Compound; Space group; Method; Average distance d_avg from Ge to the 6 nearest atoms [angstrom]
Sn3GeO8; Immm; DFT (PBEsol); 1.935